Computed values

Q: What does BEEF-vdW give for TiPtSe3Te (Cm, No. 8)?
A: The N(E) within ~0.4 eV of E_F is 0.489 states/eV per atom.